Relaxed structures from a DFT study of interstitial P in BiSbTe3 (P2/m)

They can include metastable forms and reference structures, such as a clean host or a free molecule. Learned potentials proposed many of the starting structures, and made any amorphous part.

A periodic cell (Bi10PSb10Te30, charge -1), relaxed in DD-RSH-CAM:
51
Lattice="-7.5259 8.6777 0.0044 5.0161 4.3389 10.3884 2.5098 8.6777 -10.3928" pbc="T T T"
Bi -2.558 13.017 -8.458
Sb 1.216 10.888 -8.294
Te 0.051 13.052 -6.687
Te -3.726 15.167 -6.741
Te 0.008 8.652 -6.601
Te 2.28 7.658 -4.094
Te -1.313 6.433 -3.673
Te -1.165 10.891 -3.71
Te -1.253 15.275 -3.715
P 2.862 10.014 -3.628
Te -5.173 12.953 -3.577
Te 2.368 13.172 -3.591
Bi -2.689 17.633 -2.108
Bi -2.461 8.699 -2.01
Bi -2.48 13.104 -2.009
Bi 5.018 13.079 -2.011
Sb 1.119 6.337 -1.852
Sb -6.318 10.775 -1.933
Sb 1.249 11.009 -1.909
Sb 1.145 15.303 -1.94
Te -3.719 6.518 0.016
Te 3.714 6.581 -0.027
Te 0.026 8.701 0.004
Te -3.773 10.892 0.002
Te 3.719 15.128 0.027
Te -0.11 4.227 0.117
Te 3.728 10.931 0.106
Te 7.467 12.997 0.065
Te -0.084 13.157 0.129
Te -0.073 17.437 0.056
Bi 2.503 4.407 1.986
Sb -1.23 6.543 2.045
Bi -5.001 8.737 1.964
Sb -1.235 10.879 2.022
Sb -1.292 15.214 2.036
Bi 2.52 8.742 2.086
Sb 6.265 10.878 2.068
Bi 2.481 13.114 2.126
Te 1.244 2.194 3.693
Te -2.442 8.675 3.698
Te -2.447 13.008 3.694
Te 1.223 6.515 3.775
Te 5.063 8.736 3.785
Te 1.162 10.871 3.793
Te 1.146 15.299 3.777
Te 3.795 6.524 6.648
Te -3.621 10.944 6.683
Te -0.151 8.732 6.761
Te -0.084 13.049 6.766
Bi 2.436 8.635 8.392
Sb -1.277 10.889 8.49

A periodic cell (Bi10PSb10Te30, charge -3), relaxed in DD-RSH-CAM:
51
Lattice="-7.5259 8.6777 0.0044 5.0161 4.3389 10.3884 2.5098 8.6777 -10.3928" pbc="T T T"
Sb 1.129 10.763 -8.506
Bi -2.503 13.19 -8.388
Te -0.054 8.658 -6.759
Te 0.083 12.952 -6.8
Te 3.235 10.831 -6.627
Te -3.817 15.262 -6.588
Te -1.176 6.436 -3.761
Te -1.178 10.879 -3.775
Te -1.305 15.229 -3.78
Te -5.121 13.053 -3.749
Te 2.377 8.7 -3.618
Te 2.418 13.024 -3.607
Te -1.223 19.564 -3.552
Bi -2.538 8.661 -2.093
Sb -6.237 10.821 -2.099
Bi -2.562 13.001 -2.087
Sb 1.186 15.122 -1.974
Sb 1.204 6.512 -1.95
Sb 1.203 10.861 -1.943
Bi 5.076 13.043 -1.867
Bi -2.556 17.289 -1.941
Te -3.791 10.803 -0.185
Te 0.108 4.121 -0.112
Te 0.082 17.554 -0.109
Te -3.66 6.561 -0.026
Te 0.001 8.616 -0.026
Te -7.438 8.716 -0.012
Te 3.724 10.825 0.046
Te -0.08 13.049 -0.05
Te -3.77 15.156 0.032
Te 3.564 15.234 -0.021
Sb -1.048 6.255 1.872
Sb -1.143 15.432 1.893
Sb 6.332 10.967 1.999
Bi 2.338 12.984 2.009
Bi 2.434 8.639 2.062
Bi 2.74 4.125 2.296
Bi -4.85 8.922 2.287
Sb -1.516 10.78 2.296
Te -2.176 8.147 3.638
Te 5.144 8.728 3.62
P -3.615 10.831 3.709
Te -2.172 13.525 3.682
Te 1.244 15.308 3.677
Te 1.262 6.388 3.795
Te 1.153 10.822 3.827
Te 3.736 6.439 6.636
Te 0.011 13.029 6.563
Te -0.065 8.681 6.74
Bi 2.544 8.658 8.397
Sb -1.187 10.845 8.373

A periodic cell (Bi10PSb10Te30, charge +1, net moment 2 μB), relaxed in DD-RSH-CAM:
51
Lattice="-7.5259 8.6777 0.0044 5.0161 4.3389 10.3884 2.5098 8.6777 -10.3928" pbc="T T T"
Te -4.987 17.358 -10.286
Sb 1.25 10.822 -8.313
Bi -2.547 12.991 -8.263
Te 0.041 8.631 -6.628
Te 0.056 12.929 -6.598
Te -3.844 15.182 -6.601
Te 3.684 10.845 -6.543
P 1.868 11.695 -4.444
Te 2.807 13.825 -3.777
Te -1.235 6.458 -3.718
Te 2.35 8.443 -3.675
Te -1.372 10.703 -3.745
Te -1.177 15.147 -3.667
Te -1.236 19.517 -3.693
Te -5.106 12.974 -3.633
Sb 1.129 10.57 -2.176
Bi -2.578 8.555 -1.971
Bi -2.503 12.959 -1.985
Bi -2.524 17.322 -2.007
Sb 1.182 6.347 -1.928
Sb -6.269 10.812 -1.914
Bi 5.135 13.039 -1.928
Sb 1.145 15.287 -1.761
Te 3.732 10.881 -0.091
Te -0.052 8.575 0.047
Te 0 12.96 0.039
Te -3.785 15.12 0.031
Te -0.055 4.267 0.084
Te -3.819 6.464 0.093
Te -3.728 10.8 0.055
Te 3.753 15.196 0.082
Te -0.072 17.381 0.075
Bi 2.516 4.316 2.023
Sb -1.215 6.536 2.04
Bi 2.546 8.741 1.981
Sb -1.253 15.135 2.017
Bi -4.986 8.647 2.091
Sb -1.231 10.84 2.068
Sb 6.229 10.855 2.083
Bi 2.473 13.008 2.055
Te 1.296 6.586 3.653
Te -2.394 8.633 3.749
Te 5.089 8.643 3.706
Te -2.43 12.967 3.719
Te 1.237 10.813 3.778
Te 1.163 15.131 3.79
Te 3.886 6.528 6.69
Te -0.142 8.718 6.832
Te -0.14 12.989 6.771
Bi 2.503 8.631 8.374
Sb -1.302 10.866 8.491

A periodic cell (Bi10PSb10Te30, charge +1), relaxed in DD-RSH-CAM:
51
Lattice="-7.5259 8.6777 0.0044 5.0161 4.3389 10.3884 2.5098 8.6777 -10.3928" pbc="T T T"
Te -4.988 17.354 -10.3
Sb 1.309 10.769 -8.296
Bi -2.671 12.966 -8.258
Te 0.069 8.642 -6.641
Te 3.807 10.791 -6.642
Te -3.845 15.189 -6.586
Te 0.144 12.809 -6.388
P 1.722 11.82 -4.605
Te -1.569 10.657 -3.798
Te 2.788 13.854 -3.797
Te -1.224 6.442 -3.715
Te 2.323 8.516 -3.716
Te -5.11 12.986 -3.628
Te -1.151 15.164 -3.637
Sb 0.925 10.675 -2.374
Bi -2.535 12.991 -1.959
Bi -2.59 17.347 -2.022
Sb 1.185 6.365 -1.939
Bi -2.623 8.491 -1.95
Sb -6.269 10.821 -1.9
Bi 5.138 13.014 -1.902
Sb 1.202 15.297 -1.779
Te 3.757 10.886 -0.052
Te -0.006 4.269 0.05
Te -3.757 15.153 0.003
Te -3.81 6.388 0.091
Te -0.061 8.57 0.091
Te -3.718 10.792 0.056
Te -0.01 12.97 0.066
Te 3.784 15.185 0.107
Te -0.045 17.372 0.132
Bi 2.546 4.276 1.983
Bi 2.569 8.767 2.01
Sb -1.282 15.108 2
Sb -1.116 6.646 2.06
Bi -4.937 8.609 2.082
Sb 6.212 10.849 2.059
Sb -1.22 10.879 2.072
Bi 2.474 13.022 2.058
Te 1.357 6.583 3.654
Te 5.091 8.653 3.717
Te -2.435 12.964 3.74
Te -2.37 8.657 3.778
Te 1.238 10.818 3.792
Te 1.106 15.11 3.807
Te 3.904 6.516 6.697
Te -3.726 10.842 6.706
Te -0.121 8.703 6.842
Te -0.144 12.952 6.766
Bi 2.534 8.62 8.421
Sb -1.278 10.842 8.509

A periodic cell (Bi10PSb10Te30, charge +3), relaxed in HSE06:
51
Lattice="-7.5259 8.6777 0.0044 5.0161 4.3389 10.3884 2.5098 8.6777 -10.3928" pbc="T T T"
Sb 1.336 10.85 -8.434
Bi -2.39 12.985 -8.447
Te 0.07 8.675 -6.796
Te 0.164 12.952 -6.793
Te -3.724 15.25 -6.773
P -2.193 16.74 -5.404
Te -1.17 6.529 -3.803
Te -1.225 10.876 -3.781
Te -5.18 13.028 -3.727
Te 2.404 13.046 -3.723
Te -1.204 15.234 -3.665
Te 2.463 8.713 -3.613
Bi 5.03 12.944 -2.25
Bi -2.483 8.648 -2.099
Sb -6.311 10.795 -2.142
Sb 1.136 10.85 -2.093
Bi -2.722 12.941 -2.054
Sb 1.237 6.597 -1.985
Sb 1.503 15.303 -1.925
Bi -2.478 17.405 -1.849
Te -3.708 6.458 -0.118
Te -0.003 8.671 -0.076
Te -3.744 10.896 -0.091
Te 3.737 15.175 -0.068
Te 0.003 4.354 -0.013
Te 3.753 6.521 -0.04
Te 3.749 10.919 0.023
Te -0.06 12.967 0.048
Te 0.082 17.368 -0.04
Bi -5.09 8.641 1.615
Sb -1.203 6.362 1.839
Sb 6.028 10.934 1.807
Sb -1.167 11.122 1.9
Bi 2.524 4.364 2
Bi 2.385 8.671 2
Sb -1.241 15.326 1.966
Bi 2.432 13.103 2.061
Te 1.21 2.083 3.566
Te -2.664 8.496 3.557
Te 5.06 8.744 3.576
Te -2.38 13.105 3.612
Te 1.162 6.476 3.673
Te 1.165 10.882 3.71
Te 1.2 15.293 3.702
Te 3.836 6.475 6.531
Te -3.637 10.799 6.639
Te -0.051 8.671 6.708
Te -0.096 13.029 6.665
Bi 2.63 8.683 8.245
Sb -1.256 10.862 8.377
Te 4.926 4.334 10.242

A periodic cell (Bi10PSb10Te30, charge +2, atomic moments summing to 0.5 μB), relaxed in HSE06:
51
Lattice="-7.5259 8.6777 0.0044 5.0161 4.3389 10.3884 2.5098 8.6777 -10.3928" pbc="T T T"
Sb 1.229 10.817 -8.431
Bi -2.466 13.116 -8.306
Te 0.083 8.674 -6.722
Te 0.153 13.037 -6.747
Te 3.657 10.814 -6.643
Te -3.799 15.222 -6.637
Te -1.196 6.493 -3.753
Te 2.43 8.646 -3.66
Te -1.17 10.814 -3.731
Te -5.108 12.988 -3.679
Te -1.209 15.14 -3.733
Te 2.436 13.051 -3.642
Te -1.212 19.553 -3.579
Sb 1.254 6.467 -2.063
Sb 1.227 15.156 -2.07
Bi -2.44 8.673 -2.041
Sb 1.267 10.846 -1.962
Sb -6.29 10.894 -1.985
Bi -2.49 12.956 -2.027
Bi 4.99 13.186 -1.926
Bi -2.592 17.152 -1.939
Te 0.046 8.626 -0.056
Te -3.76 15.137 -0.051
Te 0.007 0.041 0.036
Te 0.011 4.313 0.013
Te -3.75 6.518 0.019
Te -3.762 10.827 -0.03
Te 3.783 10.849 -0.005
Te 0.015 12.999 -0.035
Te 3.76 15.207 0.003
Te -0.015 17.321 0.085
Sb -1.15 10.785 1.677
Sb -1.137 6.403 1.967
Bi -5.037 8.716 2.032
Bi 2.548 8.69 1.982
Sb 6.298 10.933 1.998
Bi 2.493 12.997 1.998
Sb -1.059 15.437 1.964
Bi 2.391 4.245 2.067
Te -2.384 8.72 3.626
Te 5.154 8.722 3.637
Te 1.169 10.808 3.619
Te -2.422 12.807 3.59
Te 1.204 6.497 3.713
Te 1.243 15.219 3.728
P -1.92 10.853 5.066
Te 3.828 6.534 6.678
Te -0.093 8.734 6.803
Te -0.109 12.985 6.784
Bi 2.532 8.692 8.365
Sb -1.172 10.959 8.551

A periodic cell (Bi10PSb10Te30, charge +1), relaxed in HSE06:
51
Lattice="-7.5259 8.6777 0.0044 5.0161 4.3389 10.3884 2.5098 8.6777 -10.3928" pbc="T T T"
Te -4.99 17.354 -10.311
Sb 1.325 10.746 -8.289
Bi -2.739 12.976 -8.298
Te 0.073 8.637 -6.68
Te 3.817 10.757 -6.682
Te -3.839 15.188 -6.608
Te 0.195 12.763 -6.375
P 1.761 11.881 -4.638
Te -1.583 10.651 -3.796
Te 2.77 13.899 -3.752
Te -1.223 6.429 -3.663
Te 2.329 8.487 -3.715
Te -5.112 12.98 -3.589
Te -1.145 15.182 -3.578
Te -1.212 19.519 -3.633
Sb 0.912 10.665 -2.508
Bi -2.602 17.355 -2.01
Sb 1.174 6.343 -1.926
Bi -2.617 8.492 -1.931
Sb -6.283 10.821 -1.874
Bi -2.538 12.993 -1.925
Bi 5.143 13.021 -1.879
Sb 1.194 15.322 -1.753
Te 0.009 4.266 0.035
Te 3.808 10.886 0.006
Te -3.749 15.139 0.002
Te -3.813 6.392 0.065
Te -0.057 8.564 0.102
Te -3.723 10.794 0.055
Te -0.014 12.996 0.089
Te 3.788 15.185 0.123
Te -0.048 17.378 0.148
Bi 2.537 4.262 1.959
Sb -1.088 6.689 2.032
Bi 2.572 8.769 2.01
Sb 6.189 10.841 2.043
Sb -1.216 10.887 2.044
Bi 2.467 13.027 2.039
Sb -1.282 15.083 1.974
Bi -4.951 8.593 2.065
Te 1.348 6.58 3.62
Te -2.36 8.67 3.726
Te 5.083 8.663 3.69
Te -2.433 12.954 3.696
Te 1.224 10.816 3.756
Te 1.091 15.119 3.769
Te 3.913 6.509 6.743
Te -0.145 12.94 6.809
Te -0.125 8.709 6.892
Bi 2.526 8.613 8.462
Sb -1.272 10.854 8.535

A periodic cell (Bi10PSb10Te30, atomic moments summing to 0.5 μB), relaxed in HSE06:
51
Lattice="-7.5259 8.6777 0.0044 5.0161 4.3389 10.3884 2.5098 8.6777 -10.3928" pbc="T T T"
Te 2.525 8.673 -10.315
Sb 1.24 10.861 -8.307
Bi -2.514 12.999 -8.295
Te 0.048 8.605 -6.668
Te 3.728 10.846 -6.656
Te 0.017 12.885 -6.623
Te -3.855 15.202 -6.635
P 1.884 11.593 -4.264
Te 2.794 13.786 -3.788
Te -1.223 6.447 -3.681
Te -1.354 10.693 -3.669
Te -1.217 19.522 -3.666
Te 2.326 8.494 -3.586
Te -5.122 12.972 -3.608
Te -1.167 15.161 -3.649
Bi -2.574 8.556 -1.951
Sb 1.12 10.62 -2.039
Bi -2.493 12.972 -1.975
Bi -2.512 17.337 -1.964
Sb 1.197 6.35 -1.929
Sb -6.277 10.814 -1.899
Bi 5.142 13.05 -1.938
Sb 1.189 15.312 -1.805
Te 3.729 10.89 -0.093
Te -3.733 10.808 0.04
Te -0.001 12.967 0.016
Te -3.771 15.146 -0.003
Te -0.064 4.25 0.1
Te -3.832 6.429 0.081
Te -0.104 8.51 0.109
Te 3.74 15.182 0.076
Te -0.063 17.366 0.059
Bi 2.534 4.312 1.983
Sb -1.226 6.571 2.027
Bi -4.998 8.676 2.05
Bi 2.544 8.732 1.952
Sb -1.226 10.851 2.019
Bi 2.481 13.013 2.042
Sb -1.241 15.142 1.997
Sb 6.242 10.861 2.069
Te 1.28 6.578 3.614
Te 5.089 8.629 3.663
Te -2.403 8.669 3.704
Te 1.205 10.801 3.729
Te -2.423 12.96 3.677
Te 1.137 15.121 3.755
Te 3.899 6.536 6.723
Te -0.137 8.718 6.847
Te -0.149 12.985 6.803
Bi 2.512 8.649 8.429
Sb -1.309 10.859 8.516

A periodic cell (Bi10PSb10Te30, charge -1), relaxed in HSE06:
51
Lattice="-7.5259 8.6777 0.0044 5.0161 4.3389 10.3884 2.5098 8.6777 -10.3928" pbc="T T T"
Bi -2.567 13.026 -8.474
Sb 1.222 10.909 -8.322
Te -3.749 15.169 -6.769
Te 0.068 13.055 -6.724
Te 0.011 8.662 -6.644
Te 2.278 7.637 -4.087
Te -1.152 10.889 -3.673
Te -1.236 15.275 -3.674
Te -1.305 6.435 -3.633
P 2.854 9.977 -3.595
Te 2.362 13.177 -3.559
Te -5.179 12.935 -3.543
Bi -2.683 17.648 -2.082
Bi -2.454 8.699 -1.982
Bi -2.473 13.103 -1.984
Bi 5.019 13.094 -1.982
Sb 1.13 6.33 -1.857
Sb -6.316 10.769 -1.916
Sb 1.256 11.016 -1.913
Sb 1.143 15.301 -1.93
Te -3.72 6.524 0.019
Te 3.71 6.576 -0.028
Te 0.028 8.697 -0.004
Te -3.776 10.883 0
Te 3.718 15.134 0.037
Te -0.107 4.225 0.115
Te 3.734 10.932 0.102
Te 7.467 12.992 0.067
Te -0.093 13.159 0.129
Te -0.068 17.436 0.067
Bi 2.501 4.405 1.966
Sb -1.232 6.549 2.024
Bi -5.003 8.741 1.952
Sb -1.232 10.879 2.004
Sb -1.286 15.207 2.01
Bi 2.518 8.745 2.066
Sb 6.258 10.882 2.055
Bi 2.482 13.118 2.105
Te 1.229 2.201 3.663
Te 1.203 6.521 3.741
Te -2.432 8.68 3.67
Te 5.065 8.73 3.738
Te -2.434 13.009 3.66
Te 1.127 15.292 3.741
Te 1.144 10.868 3.758
Te 3.808 6.524 6.686
Te -3.611 10.952 6.726
Te -0.161 8.728 6.789
Te -0.096 13.04 6.798
Bi 2.441 8.644 8.417
Sb -1.276 10.886 8.509

A periodic cell (Bi10PSb10Te30, charge -3), relaxed in HSE06:
51
Lattice="-7.5259 8.6777 0.0044 5.0161 4.3389 10.3884 2.5098 8.6777 -10.3928" pbc="T T T"
Sb 1.121 10.77 -8.52
Bi -2.512 13.185 -8.409
Te -0.038 8.664 -6.788
Te 0.083 12.954 -6.823
Te 3.222 10.833 -6.68
Te -3.835 15.264 -6.626
Te -1.157 6.435 -3.73
Te -1.157 10.878 -3.742
Te -5.127 13.047 -3.714
Te -1.295 15.221 -3.742
Te 2.369 8.696 -3.595
Te 2.404 13.02 -3.578
Te -1.201 19.562 -3.514
Bi -2.545 8.655 -2.076
Sb -6.242 10.829 -2.08
Bi -2.563 13.002 -2.074
Sb 1.202 6.516 -1.933
Sb 1.207 10.859 -1.931
Bi 5.086 13.043 -1.851
Sb 1.197 15.114 -1.949
Bi -2.559 17.284 -1.921
Te -3.798 10.798 -0.177
Te 0.111 4.12 -0.12
Te -0.075 13.056 -0.055
Te 0.081 17.555 -0.111
Te 3.756 6.486 0.029
Te -3.652 6.552 -0.026
Te 0.011 8.608 -0.025
Te -7.446 8.722 -0.015
Te 3.556 15.227 -0.033
Te 3.72 10.83 0.051
Sb -1.045 6.247 1.863
Sb -1.147 15.446 1.895
Bi 2.428 8.646 2.034
Sb 6.334 10.971 1.983
Bi 2.336 12.984 1.985
Bi 2.752 4.124 2.295
Bi -4.845 8.932 2.281
Sb -1.532 10.772 2.313
Te -2.16 8.144 3.592
Te 5.15 8.747 3.591
Te -2.164 13.533 3.642
Te 1.235 15.307 3.641
Te 1.25 6.391 3.746
P -3.623 10.831 3.705
Te 1.141 10.818 3.781
Te 0.005 13.027 6.607
Te 3.747 6.442 6.673
Te -0.076 8.685 6.765
Bi 2.548 8.661 8.416
Sb -1.185 10.824 8.396

A periodic cell (Bi10PSb10Te30, charge +1, atomic moments summing to 1.2 μB), relaxed in HSE06:
51
Lattice="-7.5259 8.6777 0.0044 5.0161 4.3389 10.3884 2.5098 8.6777 -10.3928" pbc="T T T"
Te 2.538 8.688 -10.291
Sb 1.246 10.83 -8.33
Bi -2.547 12.992 -8.286
Te 0.051 8.627 -6.675
Te 3.661 10.846 -6.578
Te 0.065 12.938 -6.633
Te -3.862 15.184 -6.639
P 1.874 11.698 -4.417
Te 2.809 13.81 -3.752
Te -1.225 6.452 -3.675
Te -1.359 10.693 -3.705
Te -1.214 19.513 -3.65
Te 2.344 8.429 -3.639
Te -5.117 12.968 -3.602
Te -1.168 15.151 -3.625
Sb 1.122 10.545 -2.175
Bi -2.505 12.957 -1.959
Bi -2.523 17.327 -1.979
Sb 1.182 6.336 -1.916
Bi -2.581 8.558 -1.949
Sb -6.268 10.814 -1.894
Bi 5.143 13.031 -1.902
Sb 1.141 15.297 -1.751
Te 3.723 10.876 -0.089
Te -0.051 8.577 0.04
Te 0 12.966 0.031
Te -3.781 15.114 0.028
Te -0.048 4.267 0.089
Te -3.818 6.474 0.099
Te -3.734 10.801 0.059
Te 3.755 15.195 0.081
Te -0.073 17.37 0.063
Bi 2.517 4.316 2.009
Sb -1.208 6.547 2.02
Bi 2.543 8.738 1.965
Sb -1.233 10.854 2.043
Bi 2.468 13.009 2.026
Sb -1.25 15.133 2
Bi -4.987 8.651 2.073
Sb 6.227 10.86 2.061
Te 1.275 6.586 3.627
Te -2.38 8.642 3.705
Te 5.1 8.65 3.666
Te 1.217 10.82 3.738
Te -2.421 12.969 3.689
Te 1.156 15.13 3.755
Te 3.901 6.524 6.731
Te -0.148 12.986 6.802
Te -0.156 8.723 6.867
Bi 2.505 8.631 8.404
Sb -1.296 10.869 8.508

A periodic cell (Bi10PSb10Te30, charge +3), relaxed in DD-RSH-CAM:
51
Lattice="-7.5259 8.6777 0.0044 5.0161 4.3389 10.3884 2.5098 8.6777 -10.3928" pbc="T T T"
Sb 1.339 10.852 -8.433
Bi -2.398 12.998 -8.436
Te 0.081 8.666 -6.801
Te 3.709 10.759 -6.816
Te 0.179 12.952 -6.796
Te -3.748 15.251 -6.757
P -2.199 16.755 -5.392
Te -1.161 6.527 -3.814
Te -1.217 10.881 -3.794
Te -5.189 13.026 -3.723
Te 2.39 13.049 -3.725
Te -1.187 15.229 -3.669
Te 2.456 8.707 -3.61
Bi 5.027 12.942 -2.251
Bi -2.481 8.652 -2.101
Sb -6.312 10.795 -2.144
Sb 1.133 10.853 -2.1
Bi -2.713 12.951 -2.053
Sb 1.234 6.596 -1.983
Sb 1.504 15.313 -1.917
Bi -2.473 17.403 -1.847
Te -3.706 6.457 -0.12
Te -0.003 8.666 -0.083
Te -3.746 10.891 -0.091
Te 3.737 15.173 -0.071
Te 0.003 4.351 -0.011
Te 3.751 6.521 -0.039
Te 3.745 10.918 0.024
Te -0.063 12.96 0.045
Te 0.09 17.365 -0.044
Bi -5.088 8.637 1.621
Sb -1.201 6.363 1.835
Sb 6.03 10.939 1.799
Sb -1.167 11.127 1.898
Bi 2.524 4.361 1.995
Bi 2.382 8.673 2.004
Sb -1.234 15.329 1.97
Bi 2.431 13.103 2.058
Te -2.656 8.485 3.554
Te 5.076 8.743 3.571
Te -2.368 13.105 3.609
Te 1.151 6.474 3.681
Te 1.152 10.886 3.721
Te 1.192 15.295 3.714
Te 3.847 6.472 6.52
Te -3.622 10.79 6.628
Te -0.064 8.672 6.712
Te -0.111 13.03 6.665
Bi 2.633 8.682 8.244
Sb -1.258 10.868 8.381
Te 4.92 4.333 10.238

A periodic cell (Bi10PSb10Te30, charge +2, atomic moments summing to 0.6 μB), relaxed in DD-RSH-CAM:
51
Lattice="-7.5259 8.6777 0.0044 5.0161 4.3389 10.3884 2.5098 8.6777 -10.3928" pbc="T T T"
Te 2.512 8.717 -10.347
Sb 1.234 10.81 -8.439
Bi -2.462 13.112 -8.313
Te 0.171 13.037 -6.755
Te 0.091 8.675 -6.72
Te 3.651 10.816 -6.63
Te -3.809 15.221 -6.628
Te -1.183 6.487 -3.759
Te 2.417 8.65 -3.658
Te -1.167 10.817 -3.747
Te -5.131 12.988 -3.675
Te -1.198 15.147 -3.744
Te 2.424 13.052 -3.64
Te -1.211 19.546 -3.597
Sb 1.259 6.483 -2.055
Bi -2.438 8.671 -2.053
Sb 1.224 15.147 -2.075
Sb 1.258 10.846 -1.959
Sb -6.298 10.903 -1.996
Bi -2.491 12.962 -2.025
Bi 5 13.164 -1.924
Bi -2.583 17.173 -1.941
Te 0.043 8.627 -0.067
Te -3.766 15.141 -0.052
Te 0.016 4.311 0.021
Te -3.756 6.523 0.011
Te -3.761 10.825 -0.028
Te 3.773 10.852 -0.004
Te 0.014 12.993 -0.041
Te 3.762 15.2 0.011
Te -0.02 17.33 0.093
Sb -1.158 10.786 1.664
Sb -1.118 6.379 1.956
Bi -5.037 8.721 2.043
Bi 2.54 8.687 1.979
Sb 6.301 10.945 2.005
Bi 2.482 13 2.004
Sb -1.062 15.465 1.964
Bi 2.409 4.239 2.068
Te -2.371 8.717 3.624
Te 5.157 8.726 3.642
Te 1.143 10.805 3.626
Te -2.392 12.797 3.587
Te 1.192 6.493 3.719
Te 1.229 15.228 3.74
P -1.876 10.839 5.062
Te 3.839 6.529 6.671
Te -0.104 8.735 6.814
Te -0.138 12.971 6.781
Bi 2.536 8.691 8.379
Sb -1.177 10.965 8.557

A periodic cell (Bi10PSb10Te30, charge +1), relaxed in DD-RSH-CAM:
51
Lattice="-7.5259 8.6777 0.0044 5.0161 4.3389 10.3884 2.5098 8.6777 -10.3928" pbc="T T T"
Te -4.99 17.358 -10.309
Sb 1.333 10.743 -8.278
Bi -2.707 12.974 -8.282
Te 0.09 8.629 -6.69
Te 3.812 10.76 -6.671
Te -3.839 15.184 -6.597
Te 0.189 12.741 -6.371
P 1.778 11.863 -4.628
Te -1.597 10.648 -3.826
Te -1.218 6.426 -3.677
Te 2.315 8.483 -3.723
Te 2.748 13.912 -3.745
Te -5.125 12.981 -3.579
Te -1.129 15.181 -3.583
Te -1.21 19.522 -3.644
Sb 0.899 10.649 -2.547
Bi -2.588 17.356 -2.003
Sb 1.165 6.336 -1.928
Bi -2.613 8.494 -1.933
Sb -6.289 10.818 -1.861
Bi -2.533 12.989 -1.927
Bi 5.132 13.029 -1.885
Sb 1.185 15.333 -1.733
Te 0.012 4.261 0.025
Te 3.817 10.888 0.012
Te -3.75 15.139 -0.001
Te -3.82 6.396 0.06
Te -0.061 8.557 0.112
Te -3.717 10.793 0.053
Te -0.015 13.001 0.1
Te 3.788 15.189 0.127
Te -0.053 17.378 0.141
Bi 2.537 4.265 1.953
Sb -1.085 6.708 2.035
Bi 2.571 8.773 2.007
Sb 6.194 10.832 2.039
Sb -1.212 10.893 2.044
Bi 2.464 13.03 2.04
Sb -1.275 15.086 1.959
Bi -4.956 8.588 2.06
Te 1.339 6.581 3.629
Te -2.347 8.676 3.725
Te 5.094 8.666 3.688
Te -2.42 12.954 3.688
Te 1.218 10.821 3.766
Te 1.08 15.124 3.772
Te 3.924 6.509 6.737
Te -0.157 12.938 6.817
Te -0.141 8.708 6.903
Bi 2.529 8.615 8.461
Sb -1.279 10.86 8.545

A periodic cell (Bi10PSb10Te30, atomic moments summing to 0.6 μB), relaxed in DD-RSH-CAM:
51
Lattice="-7.5259 8.6777 0.0044 5.0161 4.3389 10.3884 2.5098 8.6777 -10.3928" pbc="T T T"
Te -4.998 17.349 -10.31
Sb 1.25 10.864 -8.307
Bi -2.515 12.995 -8.291
Te 0.063 8.597 -6.674
Te 3.716 10.853 -6.637
Te 0.034 12.874 -6.619
Te -3.862 15.203 -6.624
P 1.878 11.583 -4.256
Te 2.782 13.794 -3.785
Te -1.215 6.446 -3.697
Te -1.351 10.692 -3.683
Te -1.152 15.162 -3.66
Te 2.313 8.499 -3.585
Te -5.135 12.975 -3.605
Bi -2.575 8.554 -1.951
Sb 1.116 10.621 -2.042
Bi -2.491 12.972 -1.977
Bi -2.511 17.336 -1.968
Sb 1.19 6.349 -1.932
Sb -6.282 10.813 -1.895
Bi 5.139 13.051 -1.941
Sb 1.187 15.318 -1.798
Te 3.726 10.888 -0.098
Te -3.731 10.807 0.038
Te 0.002 12.966 0.014
Te -3.773 15.146 -0.003
Te -0.065 4.25 0.098
Te -3.836 6.431 0.082
Te -0.101 8.51 0.108
Te 3.741 15.183 0.078
Te -0.06 17.367 0.061
Bi 2.531 4.311 1.981
Sb -1.22 6.579 2.026
Bi 2.545 8.735 1.952
Sb -1.222 10.852 2.016
Bi 2.479 13.011 2.043
Sb -1.236 15.142 1.994
Bi -5.001 8.677 2.051
Sb 6.25 10.859 2.069
Te 1.27 6.58 3.621
Te 5.102 8.625 3.664
Te -2.389 8.666 3.701
Te 1.195 10.801 3.742
Te -2.412 12.954 3.671
Te 1.124 15.12 3.764
Te 3.911 6.534 6.714
Te -3.718 10.842 6.716
Te -0.151 8.721 6.849
Te -0.163 12.989 6.806
Bi 2.512 8.65 8.425
Sb -1.314 10.862 8.522

A periodic cell (Bi10PSb10Te30, charge -1), relaxed in DD-RSH-CAM:
51
Lattice="-7.5259 8.6777 0.0044 5.0161 4.3389 10.3884 2.5098 8.6777 -10.3928" pbc="T T T"
Bi -2.568 13.025 -8.474
Sb 1.227 10.912 -8.321
Te -3.76 15.174 -6.761
Te 0.078 13.056 -6.727
Te 0.027 8.659 -6.645
Te 2.26 7.646 -4.076
Te -1.136 10.887 -3.683
Te -1.226 15.272 -3.685
Te -1.3 6.43 -3.642
P 2.846 9.998 -3.589
Te 2.349 13.177 -3.558
Te -5.19 12.939 -3.536
Bi -2.683 17.638 -2.085
Bi -2.452 8.698 -1.984
Bi -2.472 13.099 -1.984
Bi 5.02 13.088 -1.985
Sb -6.322 10.767 -1.913
Sb 1.256 11.02 -1.908
Sb 1.14 15.305 -1.924
Sb 1.121 6.326 -1.848
Te -3.72 6.524 0.017
Te 3.708 6.576 -0.032
Te 0.033 8.697 -0.008
Te -3.775 10.884 -0.002
Te 3.716 15.135 0.036
Te -0.107 4.224 0.117
Te 3.73 10.932 0.102
Te 7.465 12.993 0.066
Te -0.089 13.16 0.131
Te -0.069 17.435 0.062
Bi -5.005 8.74 1.948
Bi 2.502 4.406 1.966
Sb -1.227 6.55 2.021
Sb -1.226 10.879 2
Sb -1.283 15.202 2.008
Bi 2.517 8.746 2.067
Sb 6.265 10.884 2.051
Bi 2.481 13.116 2.105
Te 1.218 2.201 3.671
Te -2.419 8.674 3.665
Te 5.084 8.734 3.734
Te -2.419 13.003 3.657
Te 1.117 15.294 3.748
Te 1.194 6.52 3.752
Te 1.132 10.871 3.768
Te 3.818 6.519 6.675
Te -3.6 10.946 6.715
Te -0.174 8.73 6.795
Te -0.108 13.047 6.803
Bi 2.442 8.639 8.416
Sb -1.282 10.888 8.513
